Formula	Space group	Case	measured	Method	Remark	me* [m0]
monoclinic Ca5MgSTe5	#8	ε_biax = -0.75% in the (100) plane	-	HSE06	doubtful	0.36
monoclinic As2Be	#15	-	-	HSE06	-	0.38
trigonal AlAs2Ga2P	#156	-	-	r²SCAN	-	0.16
tetragonal InNaS2	#122	-	-	HSE06	-	0.30
monoclinic Al2GaN4Y	#12	-	-	r²SCAN+rVV10	-	0.47
rhombohedral Cl2FLa	#160	-	-	rev-vdW-DF2	doubtful: the pseudopotential, basis or grid may have caused an error	2.12
triclinic SSe3Zr2	#2	-	-	vdW-DF2	doubtful	0.46
orthorhombic AuCa2LaSe4	#65	-	-	HSE06	-	0.24
Sb2S2Se	R3m	-	-	rev-vdW-DF2	doubtful	0.55
triclinic F7PSn	#2	-	-	r²SCAN+rVV10+SOC	doubtful	2.31
tetragonal Ir5P5Ta4	#82	under 6 GPa pressure	-	PBEsol	doubtful	0.49
W2MoSe6	P-6m2	+1.5% biaxial strain in the (0001) plane	-	rev-vdW-DF2	doubtful	0.77
rhombohedral AsF3Ge3O4	#146	under 4 GPa pressure	-	PBEsol	-	0.84
tetragonal CdO4Sn3	#107	-	-	OFR2	-	0.70
MgZn6S6Se	R3m	-	-	PBEsol+D3	-	0.16
C5H6N2O5	P-1	-1.2% biaxial strain in the (001) plane	-	rVV10	-	5.29
orthorhombic CsH4RbZn	#63	-	-	r²SCAN	-	0.39
C8H12	C2/c	at 2 GPa	-	HSE06+D3(BJ)	doubtful	1.21
cubic LiLuNiPb	#216	-	-	PBEsol	-	0.66
monoclinic C2H8FN4O4P	#9	uniaxial [001] strain of -1.5%, laterally clamped	-	r²SCAN+D3(BJ)	doubtful	3.40
monoclinic Al2N4SnZn	#6	using the Sc2ZnSnN4 cell parameters	-	LDA	-	0.13
rhombohedral BiF6In	#148	-	-	PBEsol	doubtful: it relaxed to a cell whose proportions differ from the given one's by over 8%	0.69
orthorhombic bismuth niobate (BiNbO4)	#36	-2% uniaxial strain parallel to [010]	-	LAK	-	0.86
cubic krypton (Kr)	#225	under 6 GPa pressure	Kr (solid, Fm-3m) at ambient pressure: electron mass 0.5 m_e (from Wannier series of methyl iodide impurity, impurity absorption spectra)	HISS	-	0.35
hexagonal AlGaS2	#187	-	-	r²SCAN+D3(BJ)	-	0.68
rhombohedral Bi2Ge3Te6	#166	+5.4% [1-100]/[0001] shear strain	-	vdW-DF3-opt2	-	0.12
tetragonal AgNbO4Rb2	#121	-	-	vdW-DF2	-	0.60
trigonal zinc hexafluorotitanate (ZnTiF6)	#163	-	-	LDA	-	3.48
monoclinic oxygen (O)	#12	under 1.5 GPa pressure	-	HSE06+D3(BJ)	doubtful	1.15
monoclinic AsB4P2Sb	#6	+3% [010]/[001] shear strain	-	GFN1-xTB (tight binding)	-	0.53
trigonal C6CoCu3N6	#162	-	-	MS1	-	2.16
rhombohedral AgC2KN2	#166	-2% uniaxial strain parallel to [1-100]	-	AM05	doubtful	0.84